| compound | system | functional | remark | apparent activation energy relative to the gas-phase reactant [eV] |
|---|---|---|---|---|
| CH₃CH(CH₃)OH* dissociating into CH₃C(CH₃)OH* and H* on Mo (110) precovered with 1.1 methylbenzene per square nanometre | surface cell area 1.75 nm² | RPBE//rev-vdW-DF2 | any barrier to entering the layer is left out | 1.11 |